We ran HSE06-D3(BJ)//r2SCAN+rVV10 on the reaction ZnH* + F* → Zn vacancy + ZnHF(g) at a top Zn atom (originally bonded to 4 F and 1 O) on fluorinated hexagonal wurtzite (P6_3mc) ZnO(10-10) with 11.9 F/nm² (1.34 nm² cell) (remark: not checked against measurements; a state may be metastable; the surface is metastable, as it has a lower form) and found that its desorption energy of the volatile etch product is 1.83 eV.
We ran r2SCAN+rVV10 on the reaction Al(CH3)3* → Al(CH3)3(g) at the added Al atom (originally bonded to 5 F) on α-AlF3(01-12) with one added AlF3 unit (1.92 nm² cell) (remark: not checked against measurements; a state may be metastable) and found that its desorption energy of the volatile etch product is 2.05 eV.
We ran ωB97M-V//r2SCAN+rVV10 on the reaction Li(C2H5)* → Li vacancy + Li(C2H5)(g) at a top Li atom (originally bonded to 5 F) on LiF surface with (100) orientation (1.18 nm² cell) (remark: not checked against measurements) and found that its desorption energy of the volatile etch product is 3.06 eV.
We ran r2SCAN+rVV10 on the reaction AlI* + 2 F* → Al vacancy + AlF2I(g) at a top Al atom (originally bonded to 3 F and 3 O) on surface-fluorinated α-Al2O3(0001), 10.2 F nm⁻² (in a rebuilt form of the surface, 1.37 nm² cell) (remark: not checked against measurements; the starting site has a lower form; the surface has many rebuilt forms, and lower ones may exist) and found that its desorption energy of the volatile etch product is 4.78 eV.
When the reaction MgCl* + F* → Mg vacancy + MgFCl(g) at a top Mg atom (originally bonded to 5 F) on MgF2(110) (1.58 nm² cell) is calculated with rev-vdW-DF2//r2SCAN+rVV10 (remark: not checked against measurements; a state may be metastable), the desorption energy of the volatile etch product is 4.38 eV.
When the reaction Mg(hfac)* + Cl* → Mg vacancy + MgCl(hfac)(g) at a top Mg atom (originally bonded to 5 Cl) on MgCl2(10-14) (1.56 nm² cell) is calculated with HSE06-D3(BJ)//r2SCAN+rVV10 (remark: not checked against measurements), the desorption energy of the volatile etch product is 2.66 eV.
We ran rev-vdW-DF2//r2SCAN+rVV10 on the reaction Ga(CH3)* + 2 F* → Ga vacancy + GaF2(CH3)(g) at a top Ga atom (originally bonded to 5 F) on amorphous GaF3 (a-GaF3) (1.39 nm² cell) (remark: not checked against measurements; one site of one small amorphous model) and found that its desorption energy of the volatile etch product is 2.66 eV.
When the reaction Hf(NH3)2* + 4 F* → Hf vacancy + HfF4(NH3)2(g) at a top Hf atom (originally bonded to 6 F) on amorphous HfF4 (a-HfF4) (1.39 nm² cell) is calculated with ωB97M-V//r2SCAN+rVV10 (remark: not checked against measurements; one site of one small amorphous model), the desorption energy of the volatile etch product is 3.87 eV.
When the reaction Hf(CH3CN)2* + 4 Cl* → Hf vacancy + HfCl4(CH3CN)2(g) at a top Hf atom (originally bonded to 4 O and 3 Cl) on chlorinated (-111)-oriented slab of monoclinic HfO2 with 9.2 × 10¹⁴ chlorine atoms per cm² (1.31 nm² cell) is calculated with RPBE//r2SCAN+rVV10 (remark: not checked against measurements; a state may be metastable; includes the strain of a crowded layer; may include a rearrangement of the surface), the desorption energy of the volatile etch product is 0.28 eV.
We ran rev-vdW-DF2//r2SCAN+rVV10 on the reaction TiCl* + 3 F* → Ti vacancy + TiF3Cl(g) at a top Ti atom (originally bonded to 4 O and 2 F) on fluorinated anatase TiO2(101), with 10.3 F per nm² (1.16 nm² cell) (remark: not checked against measurements) and found that its desorption energy of the volatile etch product is 2.92 eV.
When the reaction Sn(NMe2)* + 3 F* → Sn vacancy + SnF3(NMe2)(g) at a top Sn atom (originally bonded to 6 F) on SnF4 surface with (001) orientation (1.65 nm² cell) is calculated with rev-vdW-DF2//r2SCAN+rVV10 (remark: not checked against measurements), the desorption energy of the volatile etch product is 3.61 eV.
We ran rev-vdW-DF2//r2SCAN+rVV10 on the reaction Sc(acac)3* → Sc vacancy + Sc(acac)3(g) at a top Sc atom (originally bonded to 6 F) on six-coordinated surface site of ScF3(100) (1.62 nm² cell) (remark: not checked against measurements; a state may be metastable; crowded by its periodic images; includes a rearrangement of the surface; the vacancy's form may be peculiar to r2SCAN+rVV10) and found that its desorption energy of the volatile etch product is 2.53 eV.
When the reaction AlI2* + F* → Al vacancy + AlFI2(g) at a top Al atom (originally bonded to 4 F and 2 O) on amorphous AlOF (a-AlOF) (in a rebuilt form of the surface, 1.39 nm² cell) is calculated with ωB97M-V//r2SCAN+rVV10 (remark: not checked against measurements; a state may be metastable; one site of one small amorphous model), the desorption energy of the volatile etch product is 5.11 eV.
We ran ωB97M-V//r2SCAN+rVV10 on the reaction Zn(NH3)* + 2 F* → Zn vacancy + ZnF2(NH3)(g) at a top Zn atom (originally bonded to 5 F) on ZnF2 surface with (110) orientation (1.65 nm² cell) (remark: not checked against measurements) and found that its desorption energy of the volatile etch product is 4.47 eV.
When the reaction La(hfac)* + 2 F* → La vacancy + LaF2(hfac)(g) at a top La atom (originally bonded to 9 F) on LaF3 surface with (0001) orientation (1.33 nm² cell) is calculated with HSE06-D3(BJ)//r2SCAN+rVV10 (remark: not checked against measurements), the desorption energy of the volatile etch product is 5.68 eV.
We ran ωB97M-V//r2SCAN+rVV10 on the reaction ZrCl2* + 2 F* → Zr vacancy + ZrF2Cl2(g) at a top Zr atom (originally bonded to 6 F) on amorphous ZrF4 (a-ZrF4) (1.39 nm² cell) (remark: not checked against measurements; a state may be metastable; one site of one small amorphous model) and found that its desorption energy of the volatile etch product is 2.50 eV.
When the reaction CuCl(PF3)* → CuCl(PF3)(g) at the added Cu atom (originally bonded to 3 Cu) on adatom-bearing Cu(111) (1.37 nm² cell) is calculated with RPBE//r2SCAN+rVV10 (remark: not checked against measurements), the desorption energy of the volatile etch product is 0.50 eV.
We ran r2SCAN+rVV10 on the reaction ZrBr3* + F* → Zr vacancy + ZrFBr3(g) at a top Zr atom (originally bonded to 6 F) on β-ZrF4(100) surface (1.54 nm² cell) (remark: not checked against measurements; a state may be metastable) and found that its desorption energy of the volatile etch product is 2.75 eV.
We ran RPBE//r2SCAN+rVV10 on the reaction Ga(PMe3)* + 3 F* → Ga vacancy + GaF3(PMe3)(g) at a top Ga atom (originally bonded to 3 F and 2 O) on fluorinated (010)-oriented beta-phase Ga2O3, fluorine areal density 11.6×10¹⁴ cm⁻² (1.37 nm² cell) (remark: not checked against measurements; the surface is metastable, as it has a lower form) and found that its desorption energy of the volatile etch product is 2.17 eV.
We ran RPBE//r2SCAN+rVV10 on the reaction Zr(py)2* + 4 F* → Zr vacancy + ZrF4(py)2(g) (py = pyridine) at a top Zr atom (originally bonded to already come out onto the surface, 6.4 Å from its site, and has 6 F) on fluorinated (-111) surface of monoclinic ZrO2 with 18.0 F atoms per nm² (in a rebuilt form of the surface, 1.33 nm² cell) (remark: not checked against measurements; crowded by its periodic images; includes a rearrangement of the surface; the surface has many rebuilt forms, and lower ones may exist; the surface is metastable, as it has a lower form) and found that its desorption energy of the volatile etch product is 0.48 eV.
When the reaction Zn(CH3CN)2* + 2 Cl* → Zn vacancy + ZnCl2(CH3CN)2(g) at a top Zn atom (originally bonded to 4 Cl) on δ-ZnCl2 cut to expose its (100) plane (1.82 nm² cell) is calculated with HSE06-D3(BJ)//r2SCAN+rVV10 (remark: not checked against measurements; a state may be metastable), the desorption energy of the volatile etch product is 2.34 eV.
We ran ωB97M-V//r2SCAN+rVV10 on the reaction Co(DME)* + 2 Cl* → Co vacancy + CoCl2(DME)(g) (DME = 1,2-dimethoxyethane) at a top Co atom (originally bonded to 5 Cl) on CoCl2 surface with (10-14) orientation (1.49 nm² cell) (remark: not checked against measurements) and found that its desorption energy of the volatile etch product is 2.81 eV.
We ran rev-vdW-DF2//r2SCAN+rVV10 on the reaction Mg(Me2amd)2* + 2 H* (on O) → Mg vacancy holding 2 H + Mg(Me2amd)2(g) (Me2amd = N,N'-dimethylacetamidinate) at a top Mg atom (originally bonded to 5 O) on bare MgO(100) (1.41 nm² cell) (remark: not checked against measurements; a state may be metastable) and found that its desorption energy of the volatile etch product is 2.40 eV.
When the reaction Sn(acac)4* → Sn vacancy + Sn(acac)4(g) at a top Sn atom (originally bonded to 5 O and 1 F) on fluorinated rutile SnO2(110), with 9.3 F per nm² (1.29 nm² cell) is calculated with r2SCAN+rVV10 (remark: not checked against measurements; a state may be metastable; crowded by its periodic images; sensitive to the slab's thickness), the desorption energy of the volatile etch product is 2.92 eV.